First-principles data

| crystal | system | theory | remark | result | observed |
|---|---|---|---|---|---|
| perovskite polymorph of BaSnO₃ | pseudomorphic (110) layer, equibiaxial strain 0%, crystal symmetry C2/m, pseudocubic axis convention a ≤ b | PBEsol | not checked against measurements; its symmetry isn't settled | lattice constant a 4.119 Å; lattice constant b 4.125 Å; lattice constant c 4.122 Å; volume per formula unit 70.05 Å³; mean bond angle at the anions that join octahedra 174.8 degrees | - |
| rutile cell of 8 TiO₂ formula units in which 2 Al and 2 Sb occupy Ti sites | lowest arrangement found, stress-free, space group Cmmm, the ideal rutile cell's axes a ≤ b | r²SCAN+rVV10 | not checked against measurements | lattice constant a 4.567 Å; lattice constant b 4.567 Å; lattice constant c 2.959 Å; volume per formula unit 30.85 Å³ | - |
| random zinc-blende GaAs0.75Sb0.25 alloy | - | r²SCAN | - | lattice constant a 5.783 Å; mean As-Ga bond length 2.471 Å; mean Ga-Sb bond length 2.612 Å | - |
| CaF2-type PtGa₂ | - | PBEsol | - | lattice constant a 5.9211 Å | a = 5.911 Å (fluorite) |